We ran r²SCAN+U on BiMg2O12V3 (space group C2/c, #15) and found that its net magnetization is 0.00 μB/atom.